(101)-oriented alpha-cristobalite SiO$_2$ with 4.9 Q3 Si-OH surface sites per nm², band of the Si-O stretch of OH bonded to Si (2 modes per cell) at the reacting site after the step O-HfBr3* + NH3 → O-HfBr2(NH2)* + HBr (earlier: HfBr4 binds at O-H and loses Br as HBr), slab model with a cell area of 1.6 nm² by PBEsol (remark: such values missed their lab check in r2SCAN+rVV10; another conformer than in r2SCAN+rVV10; the product may have lower forms) => intensity-weighted band center in the harmonic approximation 961 cm⁻¹